When magnesium substituting for silicon complexed with phosphorus substituting for carbon (Mg_Si–P_C) in 4H-silicon carbide (4H polytype, charge +2, spin 3/2, on the quasi-cubic site of C and the quasi-cubic site of Si, about C3v symmetry, nucleus: Si with 4 C at 1.85 to 1.93 Å, 1.89 Å from the atom with the most spin, mean of 3 alike) is calculated with HSE06 (remark: the isotropic part lacks core polarization), the A_iso(²⁹Si) is 8.64 MHz and the axial component b of the ²⁹Si hyperfine tensor (A∥ = a + 2b) is -0.82 MHz.
We ran r2SCAN on HSE06 geometries on a sulfur substitutional complexed with an antimony substitutional (S_Si–Sb_Si) in diamond cubic silicon (charge 0, spin 1/2, about C3v symmetry, nucleus: Si with 4 Si at 2.35 to 2.36 Å, 3.86 Å from the atom with the most spin, mean of 3 alike) (remark: the cell is far too small for this state; the isotropic part lacks core polarization) and found that its A_iso(²⁹Si) is -18.2 MHz and its axial component b of the ²⁹Si hyperfine tensor (A∥ = a + 2b) is -0.83 MHz.